Simulation summary

Crystal	System	Theory	Remark	(+/-) defect level below the bottom of the conduction band [eV]
low-density amorphous InGaZnO4 (5.53 g/cm³) with one O atom replaced by Cl	O site, d(Ga–O) = 1.81, 1.90 Å and d(In–O) = 2.14 Å in the defect-free cell	HISS	a learned potential made the glass; not checked against measurements; one site in one model; the ion has left its site, so it's more like an interstitial near a neutral vacancy	-0.13